Relaxed structures from a DFT study of the etch step (*Ge)(*Si)(*SiF)GeF + F(g) → (*Ge)(*Si)GeF2 + *SiF• (F• breaking the Ge-Si dimer bond, from the Ge side) on Si0.5Ge0.5(100)-(2×1), with one F on each dimer atom

They can include metastable forms and reference structures, such as a clean host or a free molecule. Learned potentials proposed many of the starting structures, and made any amorphous part.

A slab (F9Ge28H16Si28, net moment 1 μB), relaxed in r2SCAN+rVV10 with the first 32 atoms held:
81
Lattice="11.0667 0 0 0 11.0667 0 0 0 25" pbc="T T F"
H 3.598 0.842 6.015
H 9.121 0.841 6.005
H 4.704 1.916 6.021
H 10.257 1.954 6.036
H 0.807 3.582 6.037
H 6.372 3.599 6.016
H 1.93 4.685 6.029
H 7.483 4.721 6.046
H 9.133 6.326 6.044
H 3.584 6.371 6
H 4.724 7.489 6.036
H 10.237 7.505 6.044
H 0.831 9.102 6.049
H 6.342 9.119 6.042
H 1.928 10.234 6.016
H 7.467 10.225 6.018
Ge 2.767 0 6.959
Ge 8.3 0 6.959
Si 0 2.767 6.959
Ge 5.533 2.767 6.959
Ge 2.767 5.533 6.959
Si 8.3 5.533 6.959
Si 0 8.3 6.959
Si 5.533 8.3 6.959
Si 1.383 1.383 8.343
Ge 6.917 1.383 8.343
Si 4.15 4.15 8.343
Ge 9.683 4.15 8.343
Si 1.383 6.917 8.343
Si 6.917 6.917 8.343
Ge 4.15 9.683 8.343
Ge 9.683 9.683 8.343
Si 2.732 2.794 9.671
Si 0.042 5.53 9.703
Ge 5.541 5.525 9.727
Ge 2.756 8.274 9.738
Si 8.275 8.294 9.682
Si 5.532 11.059 9.715
Ge 11.063 0.046 9.763
Ge 8.326 2.746 9.789
Ge 4.107 1.383 11.031
Ge 9.673 6.916 11.03
Si 1.37 4.128 11.087
Si 6.936 4.159 11.089
Si 1.399 9.695 11.055
Ge 6.91 9.666 11.112
Si 9.71 1.402 11.221
Ge 4.162 6.915 11.211
Ge 5.531 2.778 12.422
Si 8.285 5.545 12.399
Ge 0.015 8.355 12.422
Si 2.737 11.031 12.4
Si 0.044 2.789 12.531
Ge 2.728 5.456 12.572
Si 5.575 8.308 12.581
Ge 8.311 11.052 12.59
Si 1.419 1.325 13.803
Si 4.18 9.788 13.794
Ge 9.668 4.214 13.866
Ge 1.27 6.889 13.909
Si 6.955 6.854 13.858
Si 9.741 9.651 13.905
Ge 6.85 1.398 13.959
Ge 4.211 4.123 13.989
Si 5.017 0.448 15.144
Ge 3.257 2.177 15.106
Ge 7.764 3.335 15.114
Si 6.052 5.105 15.15
Ge 8.798 7.784 15.087
Ge 2.865 8.275 15.082
Si 0.002 0.041 15.167
Si 10.52 6.02 15.169
F 4.039 7.14 15.723
F 10.065 1.083 15.875
F 2.206 9.015 16.505
F 5.356 11.05 16.628
F 2.727 2.524 16.73
F 5.832 5.415 16.691
F 10.896 5.628 16.664
F 8.324 8.233 16.703
F 8.164 3.029 16.779

A slab (F9Ge28H16Si28, net moment 1 μB), relaxed in r2SCAN+rVV10 with the first 32 atoms held:
81
Lattice="11.0667 0 0 0 11.0667 0 0 0 25" pbc="T T F"
H 3.598 0.842 6.015
H 9.121 0.841 6.006
H 4.704 1.916 6.021
H 10.257 1.954 6.036
H 0.807 3.582 6.037
H 6.372 3.599 6.017
H 1.93 4.685 6.029
H 7.483 4.721 6.046
H 9.133 6.326 6.044
H 3.584 6.371 6
H 4.724 7.488 6.036
H 10.237 7.505 6.044
H 0.831 9.102 6.049
H 6.342 9.119 6.042
H 1.928 10.234 6.017
H 7.467 10.225 6.018
Ge 2.767 0 6.959
Ge 8.3 0 6.959
Si 0 2.767 6.959
Ge 5.533 2.767 6.959
Ge 2.767 5.533 6.959
Si 8.3 5.533 6.959
Si 0 8.3 6.959
Si 5.533 8.3 6.959
Si 1.383 1.383 8.343
Ge 6.917 1.383 8.343
Si 4.15 4.15 8.343
Ge 9.683 4.15 8.343
Si 1.383 6.917 8.343
Si 6.917 6.917 8.343
Ge 4.15 9.683 8.343
Ge 9.683 9.683 8.343
Si 2.732 2.795 9.669
Si 0.044 5.526 9.702
Ge 5.539 5.527 9.728
Ge 2.754 8.277 9.742
Si 8.273 8.295 9.681
Si 5.536 11.055 9.714
Ge 11.065 0.043 9.765
Ge 8.327 2.745 9.79
Ge 4.108 1.38 11.02
Ge 9.674 6.914 11.02
Si 1.372 4.127 11.092
Si 6.934 4.16 11.085
Si 1.397 9.697 11.066
Ge 6.913 9.664 11.118
Si 9.712 1.401 11.222
Ge 4.16 6.917 11.215
Ge 5.525 2.78 12.412
Si 8.281 5.55 12.39
Ge 0 8.351 12.42
Si 2.74 11.045 12.401
Si 0.042 2.788 12.535
Ge 2.724 5.463 12.581
Si 5.569 8.311 12.59
Ge 8.315 11.054 12.595
Si 1.421 1.332 13.817
Si 4.167 9.791 13.803
Ge 6.843 1.4 13.944
Ge 9.666 4.221 13.852
Ge 1.266 6.903 13.917
Si 6.955 6.852 13.858
Si 9.733 9.647 13.92
Ge 4.21 4.12 13.988
Si 5.022 0.446 15.144
Ge 3.266 2.175 15.116
Ge 7.769 3.33 15.098
Ge 8.797 7.774 15.095
Ge 2.857 8.283 15.106
Si 0.297 10.809 15.1
Si 6.052 5.102 15.153
Si 10.521 6.016 15.169
F 4.06 7.109 15.637
F 10.879 0.295 16.511
F 2.309 8.919 16.625
F 5.377 11.053 16.625
F 2.755 2.54 16.74
F 8.245 2.944 16.728
F 5.836 5.409 16.696
F 10.892 5.609 16.661
F 8.31 8.209 16.709

A slab (F9Ge28H16Si28, net moment 1 μB), relaxed in r2SCAN+rVV10 with the first 32 atoms held:
81
Lattice="11.0667 0 0 0 11.0667 0 0 0 25" pbc="T T F"
H 3.598 0.842 6.015
H 9.121 0.841 6.005
H 4.704 1.916 6.021
H 10.257 1.954 6.036
H 0.807 3.582 6.037
H 6.372 3.599 6.016
H 1.93 4.685 6.029
H 7.483 4.721 6.046
H 9.133 6.326 6.044
H 3.584 6.371 6
H 4.724 7.489 6.036
H 10.237 7.505 6.044
H 0.831 9.102 6.049
H 6.342 9.119 6.042
H 1.928 10.234 6.016
H 7.467 10.225 6.018
Ge 2.767 0 6.959
Ge 8.3 0 6.959
Si 0 2.767 6.959
Ge 5.533 2.767 6.959
Ge 2.767 5.533 6.959
Si 8.3 5.533 6.959
Si 0 8.3 6.959
Si 5.533 8.3 6.959
Si 1.383 1.383 8.343
Ge 6.917 1.383 8.343
Si 4.15 4.15 8.343
Ge 9.683 4.15 8.343
Si 1.383 6.917 8.343
Si 6.917 6.917 8.343
Ge 4.15 9.683 8.343
Ge 9.683 9.683 8.343
Si 2.733 2.794 9.671
Si 0.042 5.53 9.703
Ge 5.541 5.525 9.728
Ge 2.756 8.274 9.739
Si 8.275 8.294 9.682
Si 5.532 11.059 9.714
Ge 11.063 0.046 9.763
Ge 8.326 2.746 9.789
Ge 4.107 1.383 11.03
Ge 9.674 6.915 11.029
Si 1.371 4.129 11.087
Si 6.936 4.159 11.089
Si 1.399 9.695 11.055
Ge 6.91 9.665 11.112
Si 9.71 1.402 11.221
Ge 4.162 6.915 11.212
Ge 5.531 2.778 12.421
Si 8.285 5.545 12.399
Ge 0.015 8.355 12.421
Si 2.737 11.032 12.4
Si 0.044 2.79 12.53
Ge 2.728 5.457 12.574
Si 5.574 8.308 12.583
Ge 8.311 11.052 12.589
Si 1.419 1.327 13.802
Si 4.178 9.788 13.796
Ge 9.668 4.214 13.865
Ge 1.269 6.89 13.911
Si 6.955 6.852 13.858
Si 9.739 9.65 13.904
Ge 6.85 1.398 13.958
Ge 4.212 4.122 13.99
Si 5.017 0.448 15.144
Ge 3.258 2.177 15.106
Ge 7.766 3.333 15.114
Ge 8.797 7.783 15.087
Ge 2.871 8.269 15.085
Si 0.025 0.019 15.16
Si 6.053 5.103 15.151
Si 10.52 6.02 15.17
F 4.055 7.121 15.687
F 10.119 1.032 15.943
F 2.244 8.979 16.537
F 5.357 11.051 16.629
F 2.727 2.523 16.73
F 5.836 5.411 16.693
F 10.894 5.627 16.665
F 8.324 8.233 16.703
F 8.174 3.018 16.775
